## NbPRu (Pnma, No. 62)
r2SCAN meta-GGA results
states at Fermi level: 0.22 per eV per atom

## zirconium trihydride (Pm-3n, No. 223)
r2SCAN meta-GGA results
states at Fermi level: 0.212 per eV per atom